First-principles data

Formula, Symmetry, Case, Theory, Result
PtCo₃, I4/mmm, -, r2SCAN, lattice constant a 3.674 Å; lattice constant c 14.44 Å
Zn₃CdMg₂O₆, Pm, "Cdᵢ⁰ defect, pure-element reservoirs, 24-atom supercell", PBEsol, formation energy 3.35 eV